With r2SCAN+rVV10, we obtain for the reaction La-O-H* + InMe3 → La-O-InMe2* + CH4 (next cycle's ligand exchange; following O-H* + LaCp3 → O-La(C5H5)2* + CpH and then O-La(C5H5)2* + H2O → O-La(C5H5)(OH)* + CpH and then O-La(C5H5)(OH)* + H2O → O-La(OH)2* + CpH; the grafted La is bonded to two O and two OH of the surface) on α-cristobalite SiO2(101) with 4.9 single silanols per nm² (1.63 nm² cell) (remark: the reference surface relaxed to a lower form; the starting fragment isn't quite the equation's; charges from the smooth valence density) a Bader charge Q_B (reacting O, TS) of -1.34 e, a Bader charge Q_B (reacting H, TS) of 0.51 e, a Bader charge Q_B (reacting In, TS) of 1.35 e and a Bader charge Q_B (reacting C, TS) of -0.38 e.